Computed values

| formula | space group | theory | states at the Fermi level [per eV per atom] |
|---|---|---|---|
| Mg<sub>2</sub>AuGa | P2<sub>1</sub>/m, monoclinic | r²SCAN | 0.34 |
| Ca<sub>2</sub>Zn<sub>4</sub>InGe<sub>3</sub> | P-4m2, tetragonal | r²SCAN | 0.20 |
| Na<sub>4</sub>Pd<sub>3</sub>RhO<sub>8</sub> | C2/m, monoclinic | r²SCAN | 0.13 |
| Co<sub>3</sub>Ge<sub>2</sub>Si | P1, triclinic | r²SCAN | 0.20 |
| ScZr<sub>2</sub>NiCu<sub>2</sub>Al<sub>3</sub> | Amm2, orthorhombic | r²SCAN | 0.58 |
| Sc<sub>3</sub>MnAl<sub>3</sub>Ge<sub>2</sub> | P-62m, hexagonal | r²SCAN | 0.48 |
| Mn<sub>4</sub>FeCo<sub>10</sub>Ge<sub>5</sub> | R-3m, rhombohedral | r²SCAN | 0.26 |
| Cu<sub>2</sub>PdSiS<sub>4</sub> | I-42m, tetragonal | r²SCAN | 0.44 |
| La<sub>2</sub>PtCu<sub>3</sub> | Fmmm, orthorhombic | r²SCAN | 0.78 |
| CrRh | Pmma, orthorhombic | r²SCAN | 0.85 |
| Ba<sub>2</sub>PdPt<sub>3</sub>Bi<sub>4</sub> | P-4m2, tetragonal | r²SCAN+rVV10 | 0.54 |
| Y4RuGe8 | Pmm2 | r²SCAN | 0.50 |
| Ti<sub>11</sub>Ni<sub>4</sub>Zn<sub>9</sub> | Cmmm, orthorhombic | r²SCAN | 0.61 |
| Ag<sub>5</sub>Au<sub>12</sub>Ga<sub>2</sub> | C2/m, monoclinic | r²SCAN | 0.24 |
| Ti<sub>6</sub>IrSb | Pm-3, cubic | r²SCAN | 1.14 |
| Sc<sub>6</sub>NiP<sub>2</sub> | P-62m, hexagonal | r²SCAN | 0.60 |
| Ti3Pd2Zn3 | Immm | r²SCAN | 0.43 |
| Sr<sub>3</sub>Pt<sub>7</sub>In<sub>2</sub> | R-3m, rhombohedral | r²SCAN | 0.47 |
| Cu<sub>6</sub>CoF<sub>12</sub> | P-1, triclinic | r²SCAN+U | 0.36 |
| ScVAs | Pnma, orthorhombic | r²SCAN | 0.52 |
| Ca<sub>3</sub>MgIn | Cmcm, orthorhombic | r²SCAN | 0.58 |
| Sc<sub>3</sub>Ru | Cmcm, orthorhombic | r²SCAN | 0.87 |
| Ti<sub>2</sub>TaSe<sub>6</sub> | P-31m, trigonal | r²SCAN+rVV10 | 0.41 |
| Fe<sub>5</sub>Co<sub>2</sub> | P-1, triclinic | r²SCAN | 0.36 |